Q: What does ωB97M-V//ωB97X-D3(BJ) give for dissociative electron ionisation of an isolated CoOF molecule giving neutral CoO, F⁺ and 2 outgoing electrons (remark: not checked against measurements)?
A: The 0 K thermochemical threshold energy is 22.35 eV.

Q: What does B2GP-PLYP-D3(BJ)//ωB97X-D3(BJ) give for the gas-phase dissociative ionization e⁻ + BCl3(SMe2) → BCl3⁺ + Me2S + 2 e⁻ (remark: not checked against measurements)?
A: The 0 K thermochemical threshold energy is 12.08 eV.

Task: estimate the B2GP-PLYP-D3(BJ)//ωB97X-D3(BJ) result for the gas-phase dissociative electron attachment e⁻ + RhCp2 → RhCp + Cp⁻ (remark: not checked against measurements).
Answer: 0 K thermochemical threshold energy 2.30 eV

Task: estimate the B2GP-PLYP-D3(BJ)//ωB97X-D3(BJ) result for the gas-phase dissociative electron attachment e⁻ + InMe2 → InMe⁻ + CH3 (remark: not checked against measurements).
Answer: 0 K thermochemical threshold energy 0.89 eV

Task: estimate the r2SCAN-D4//ωB97X-D3(BJ) result for gas-phase dissociative attachment (e + C₂H₅Cl → H + CH₂ClCH₂⁻, anion made up of weakly associated fragments) (parent molecule: chloroethane) (remark: not checked against measurements).
Answer: 0 K thermochemical threshold energy 1.38 eV

Q: What does B2GP-PLYP-D3(BJ)//ωB97X-D3(BJ) give for the gas-phase electron-impact dissociative ionization e + Mo(OH)₂ → Mo(OH)⁺ + OH + 2e (remark: not checked against measurements)?
A: The 0 K thermochemical threshold energy is 11.79 eV.

Q: What does CCSD(T)//ωB97X-D3(BJ) give for the gas-phase ion-pair formation e⁻ + AlCl2(SMe) → AlCl(SMe)⁺ + Cl⁻ + e⁻ (remark: not checked against measurements)?
A: The 0 K thermochemical threshold energy is 8.74 eV.

Task: estimate the ωB97M-V//ωB97X-D3(BJ) result for the loss of F⁻ from BFCl₂ on gas-phase electron attachment to leave neutral BCl₂ (remark: not checked against measurements).
Answer: 0 K thermochemical threshold energy 3.83 eV